aluminum nitride (AlN), Li<sub>Al</sub>–Ga<sub>Al</sub> complex, charge 0, spin 1, about Cs symmetry, nucleus: N with 3 Al at 1.83 to 1.86 Å and 1 Li at 1.90 Å, 3.4 Å from the atom with the most spin, mean of 2 alike | r2SCAN on HSE06 geometries | quadrupolar coupling constant C<sub>Q</sub> for nitrogen-14 -0.57 MHz | integrated spin magnetization in the atom's Voronoi volume 0.113 electrons
disilicon dinitride oxide (Si<sub>2</sub>N<sub>2</sub>O) (Cmc2<sub>1</sub>), P<sub>Si</sub>–C<sub>N</sub> complex, charge -1, spin 1/2, about C1 symmetry, nucleus: N with 2 Si at 1.68 to 1.70 Å and 1 P at 1.86 Å, 1.86 Å from the atom with the most spin | r2SCAN on HSE06 geometries (remark: this charge is never the stable one) | quadrupolar coupling constant C<sub>Q</sub> for nitrogen-14 -2.24 MHz | integrated spin magnetization in the atom's Voronoi volume 0.195 electrons
gallium(III) nitride (GaN), Au<sub>i</sub> center, charge 0, spin 1/2, about C1 symmetry, nucleus: N with 4 Ga at 1.91 to 1.97 Å, 1.91 Å from the atom with the most spin | r2SCAN on HSE06 geometries | quadrupolar coupling constant C<sub>Q</sub> for nitrogen-14 -1.13 MHz | integrated spin magnetization in the atom's Voronoi volume 0.088 electrons
β-silicon nitride, Si<sub>N</sub>–Al<sub>Si</sub> complex, charge +1, spin 1/2, on the N site with 3 Si at a mean 1.73 Å, about C1 symmetry, nucleus: N with 2 Si at 1.68 to 1.71 Å and 1 Al at 1.79 Å, 2.67 Å from the atom with the most spin | r2SCAN on HSE06 geometries (remark: this charge is never the stable one; the sign means little, as η is near 1) | quadrupolar coupling constant C<sub>Q</sub> for nitrogen-14 -0.97 MHz
boron nitride (BN) (F-43m), Va<sub>N</sub>–Si<sub>B</sub> complex, charge 0, spin 1, about C3v symmetry, nucleus: N with 4 B at 1.56 to 1.58 Å, 3.39 Å from the atom with the most spin, mean of 3 alike | PBEsol on HSE06 geometries (remark: the sign means little, as η is near 1) | quadrupolar coupling constant C<sub>Q</sub> for nitrogen-14 0.27 MHz
carbon (C) (Fd-3m), Si<sub>C</sub>–N<sub>C</sub> complex, charge 0, spin 1/2, about Cs symmetry, nucleus: N with 2 C at 1.44 Å and 1 Si at 1.65 Å, part of the defect, 2.04 Å from the atom with the most spin | PBEsol on HSE06 geometries (remark: the sign means little, as η is near 1) | quadrupolar coupling constant C<sub>Q</sub> for nitrogen-14 -3.60 MHz
silicon (Si), N<sub>i</sub>–Bi<sub>Si</sub> complex, charge +1, spin 1/2, about Cs symmetry, nucleus: N with 3 Si at 1.73 to 1.76 Å, part of the defect, 1.73 Å from the atom with the most spin | r2SCAN on HSE06 geometries (remark: sensitive to the k-mesh) | quadrupolar coupling constant C<sub>Q</sub> for nitrogen-14 -2.32 MHz | integrated spin magnetization in the atom's Voronoi volume 0.030 electrons
hafnon (hafnium orthosilicate), P<sub>Si</sub>–N<sub>O</sub> complex, charge +1, spin 1/2, about Cs symmetry, nucleus: N with 1 P at 1.63 Å and 2 Hf at 2.24 to 2.32 Å, part of the defect and with the most spin | r2SCAN on HSE06 geometries | quadrupolar coupling constant C<sub>Q</sub> for nitrogen-14 5.23 MHz | integrated spin magnetization in the atom's Voronoi volume 0.810 electrons